Calculated properties

We ran r²SCAN on tetragonal La₂AgAl₄Ge₃ (P4̄m2) and found that its mean Bader basin volume (La) is 23.6 Å³, its mean Bader basin volume (Ag) is 24.1 Å³, its mean Bader basin volume (Al) is 12.3 Å³ and its mean Bader basin volume (Ge) is 29.0 Å³.

When monoclinic Mg₂PdSi₂ (C2/m) is calculated with r²SCAN, the mean Bader basin volume (Mg) is 6.3 Å³, the mean Bader basin volume (Pd) is 24.4 Å³ and the mean Bader basin volume (Si) is 24.3 Å³.

We ran r²SCAN+rVV10 on orthorhombic La₂AgSe (Cmcm) and found that its mean Bader basin volume (La) is 25.3 Å³, its mean Bader basin volume (Ag) is 31.6 Å³ and its mean Bader basin volume (Se) is 32.6 Å³.

We ran r²SCAN on orthorhombic Y₅Sn₂Ge₂ (Cmce) and found that its mean Bader basin volume (Y) is 17.5 Å³, its mean Bader basin volume (Sn) is 42.9 Å³ and its mean Bader basin volume (Ge) is 33.2 Å³.

When monoclinic SrYbI₄ (P2/m) is calculated with r²SCAN+rVV10, the mean Bader basin volume (Sr) is 20.2 Å³, the mean Bader basin volume (Yb) is 18.2 Å³ and the mean Bader basin volume (I) is 53.1 Å³.

We ran r²SCAN on hexagonal Y₃PdIn₂Al₃ (P6̄2m) and found that its mean Bader basin volume (Y) is 16.8 Å³, its mean Bader basin volume (Pd) is 30.1 Å³, its mean Bader basin volume (In) is 32.9 Å³ and its mean Bader basin volume (Al) is 17.0 Å³.

When rhombohedral Li₄PaHf₃S₈ (R3̄m) is calculated with r²SCAN, the mean Bader basin volume (Li) is 3.6 Å³, the mean Bader basin volume (Pa) is 19.3 Å³, the mean Bader basin volume (Hf) is 13.4 Å³ and the mean Bader basin volume (S) is 26.8 Å³.

When V3OF11 (P21) is calculated with r²SCAN+U+rVV10, the mean Bader basin volume (V) is 6.5 Å³, the mean Bader basin volume (O) is 13.4 Å³ and the mean Bader basin volume (F) is 13.5 Å³.

When hexagonal LaZr₃N₄ (P6₃/mmc) is calculated with r²SCAN, the mean Bader basin volume (La) is 18.7 Å³, the mean Bader basin volume (Zr) is 11.5 Å³ and the mean Bader basin volume (N) is 13.2 Å³.

When monoclinic Cs₂Na₂NpTe₄ (C2/m) is calculated with r²SCAN+rVV10, the mean Bader basin volume (Cs) is 41.6 Å³, the mean Bader basin volume (Na) is 10.1 Å³, the mean Bader basin volume (Np) is 23.4 Å³ and the mean Bader basin volume (Te) is 53.9 Å³.

We ran r²SCAN+rVV10 on triclinic C₁₆H₁₃FO₃S (P1̄) and found that its mean Bader basin volume (C) is 10.2 Å³, its mean Bader basin volume (H) is 6.6 Å³, its mean Bader basin volume (O) is 17.2 Å³, its mean Bader basin volume (S) is 6.7 Å³ and its mean Bader basin volume (F) is 16.4 Å³.

We ran r²SCAN on tetragonal Ba₄Pd₄Ga (P4₂/n) and found that its mean Bader basin volume (Ba) is 30.0 Å³, its mean Bader basin volume (Pd) is 32.1 Å³ and its mean Bader basin volume (Ga) is 19.0 Å³.

We ran r²SCAN+rVV10 on orthorhombic CaY₂Se₄ (Cmcm) and found that its mean Bader basin volume (Ca) is 14.6 Å³, its mean Bader basin volume (Y) is 15.0 Å³ and its mean Bader basin volume (Se) is 35.4 Å³.

When monoclinic Ti₂Pd₂SnGe (Pm) is calculated with r²SCAN, the mean Bader basin volume (Ti) is 11.2 Å³, the mean Bader basin volume (Pd) is 22.1 Å³, the mean Bader basin volume (Sn) is 23.4 Å³ and the mean Bader basin volume (Ge) is 20.4 Å³.

We ran r²SCAN on tetragonal Y₄AuAl₃ (P4/mmm) and found that its mean Bader basin volume (Y) is 17.2 Å³, its mean Bader basin volume (Au) is 31.1 Å³ and its mean Bader basin volume (Al) is 29.3 Å³.

We ran r²SCAN+rVV10 on monoclinic Ca(N₂H₄)₂(BH₄)₂ (C2/m) and found that its mean Bader basin volume (Ca) is 12.6 Å³, its mean Bader basin volume (B) is 3.9 Å³, its mean Bader basin volume (N) is 13.4 Å³ and its mean Bader basin volume (H) is 6.6 Å³.

When YAgMgF6 (P42nm) is calculated with r²SCAN, the mean Bader basin volume (Ag) is 19.7 Å³, the mean Bader basin volume (Y) is 12.6 Å³, the mean Bader basin volume (Mg) is 4.6 Å³ and the mean Bader basin volume (F) is 15.7 Å³.

When orthorhombic Sr₂IrO₅ (Pnma) is calculated with r²SCAN, the mean Bader basin volume (Sr) is 16.2 Å³, the mean Bader basin volume (Ir) is 10.3 Å³ and the mean Bader basin volume (O) is 13.1 Å³.

We ran r²SCAN on monoclinic Pb₂(C₂O₄)Cl₂ (C2/m) and found that its mean Bader basin volume (Pb) is 21.8 Å³, its mean Bader basin volume (C) is 4.6 Å³, its mean Bader basin volume (O) is 13.8 Å³ and its mean Bader basin volume (Cl) is 28.5 Å³.

When orthorhombic SrPdCu₂Si (Imm2) is calculated with r²SCAN, the mean Bader basin volume (Sr) is 17.6 Å³, the mean Bader basin volume (Pd) is 21.4 Å³, the mean Bader basin volume (Cu) is 16.8 Å³ and the mean Bader basin volume (Si) is 17.5 Å³.

We ran r²SCAN on orthorhombic SrCoNi (Imma) and found that its mean Bader basin volume (Sr) is 16.9 Å³, its mean Bader basin volume (Ni) is 17.9 Å³ and its mean Bader basin volume (Co) is 17.3 Å³.

We ran r²SCAN+rVV10 on orthorhombic BaPdScSe₃ (Pnma) and found that its mean Bader basin volume (Ba) is 26.2 Å³, its mean Bader basin volume (Pd) is 18.7 Å³, its mean Bader basin volume (Sc) is 10.9 Å³ and its mean Bader basin volume (Se) is 31.0 Å³.

We ran r²SCAN on monoclinic K₃TmSc₂S₆ (C2/m) and found that its mean Bader basin volume (K) is 20.5 Å³, its mean Bader basin volume (Tm) is 14.3 Å³, its mean Bader basin volume (Sc) is 10.4 Å³ and its mean Bader basin volume (S) is 31.3 Å³.

We ran r²SCAN+rVV10 on monoclinic K₂Ag₂ThTe₄ (C2/m) and found that its mean Bader basin volume (K) is 22.4 Å³, its mean Bader basin volume (Ag) is 22.2 Å³, its mean Bader basin volume (Th) is 23.6 Å³ and its mean Bader basin volume (Te) is 44.4 Å³.